First-principles data

We ran PBEsol on cubic SiP2 and found that its E_form is -0.21 eV per atom.
We ran PBE+D3(BJ) on ReSSe (P-3m1) (remark: without LO-TO splitting) and found that its highest optical phonon frequency at Γ is 377 cm^-1.
When tetragonal Co3Cu (No. 139) (-1.6% biaxial strain in the (110) plane) is calculated with PET-OMat-S (machine-learned potential), the total energy per atom referenced to zero strain is 5.992 meV atom⁻¹ and the mean in-plane stress σ∥ (positive = tensile) is -5.454 GPa.
We ran rVV10 on hexagonal AlBN2 (No. 187) (at 2 GPa) and found that its mean atomic volume is 11.9 Å³/atom.
We ran PBE+D3(BJ) on CdSn2ZnO4 (P4mm) and found that its mean atomic volume is 16.2 Å³/atom.
We ran r2SCAN on a 2D form of SnS (+1.5% biaxial strain in its plane) (remark: doubtful: it relaxed to a cell whose proportions differ from the given one's by over 8%) and found that its ionization potential is 5.11 eV.
When HfNF (F-43m) (-3.6% uniaxial strain along [111]) is calculated with r2SCAN+D3(BJ)-ATM, the one-third of the trace of the high-frequency dielectric tensor is 5.605.
When NbN (P63mc) is calculated with PBEsol, the DOS near EF (about ±0.2 eV) is 0.291 states/eV per atom, the avg. Fermi velocity vF is 3.251 10⁵ m/s and the relative energy (rocksalt phase = 0) is 288.8 meV atom⁻¹.
We ran PBEsol on Ba2ZrSnO6 (P4/mmm) (remark: without LO-TO splitting) and found that its highest optical phonon frequency at Γ is 713 cm^-1.
When rock-salt TiN (Fm-3m) is calculated with PBE (remark: without LO-TO splitting), the highest optical phonon frequency at Γ is 508 cm^-1.
When NbAlB4 (Pmmm) is calculated with RPBE, the DOS near EF (about ±0.2 eV) is 0.217 states/eV per atom.
When cubic MnFe3 (No. 221) (+1.5% biaxial strain in the (001) plane) is calculated with PBEsol (remark: doubtful), the lowest zone-center optical phonon frequency (negative if imaginary) is 142.9 cm^-1.
When orthorhombic Fe3CoNi8 (No. 47) (-3.6% biaxial strain in the (001) plane) is calculated with PBEsol, the net spin moment is 1.25 μB/atom.
When rhombohedral Ge9Si (No. 160) (-1.2% biaxial strain in the (0001) plane) is calculated with LDA, the calculated direct band gap is 0.568 eV.
We ran rev-vdW-DF2 on trigonal Pb3C2Ge (No. 156) and found that its mean atomic volume is 22.9 Å³/atom.
When Ga3Al3NP5 (Cm) (+3% uniaxial strain along [010], other dimensions held) is calculated with PBE, the ⟨dNN⟩ is 2.250 Å, the shortest Ga–X distance (X in the first shell) is 2.037 Å and the longest Ga bond length in the first coordination shell is 2.434 Å.
When monoclinic Pt3Ge (No. 12) is calculated with r2SCAN (remark: doubtful), the DOS near EF (about ±0.2 eV) is 0.212 states/eV per atom.
We ran HSE06@PBE on trigonal Ga2AlP2As (No. 156) (at 6 GPa) and found that its calculated band gap Eg is 2.02 eV.
We ran PBE+D3 on rock-salt AgF (remark: doubtful; without LO-TO splitting) and found that its highest optical phonon frequency at Γ is 152 cm^-1. Experimentally, it has a zone-centre TO phonon of 5.1 THz (NaCl structure).
When orthorhombic HfNb3N4 (No. 25) is calculated with PBEsol, the E_form is -1.50 eV per atom.
We ran BLYP on trigonal SnSi2 (No. 156) and found that its mean atomic volume is 27.3 Å³/atom.
We ran MACE-MPA-0 (machine-learned potential) on tetragonal EuPbTi2O6 (No. 123) and found that its lowest zone-center optical phonon frequency (negative if imaginary) is -96.16 cm^-1.
When orthorhombic Ge5Si (No. 44) (+1.5% biaxial strain in the (001) plane) is calculated with r2SCAN, the a is 4.043 Å, the b lattice parameter is 12.12 Å, the unit-cell edge length c is 5.568 Å, the mass per unit volume is 4.762 g/cm³, the ⟨dNN⟩ is 2.435 Å and the shortest Si–X distance (X in the first shell) is 2.416 Å.
We ran PBE on ScBa2NbO6 (P4/mmm) (-0.8% biaxial strain in the (001) plane) and found that its mean atomic volume is 14.1 Å³/atom.